Computed values

The phosphorus interstitial in gallium(III) nitride was studied in G₀W₀@r2SCAN + r2SCAN relaxation energies (remark: a lower state may be missing; the guest may have taken a host atom's site; an unsure finite-size correction; the host's gap may be too narrow; not converged with the cell's size; not checked against measurements), where its transition level above valence band (+5/+3) equals 1.12 eV.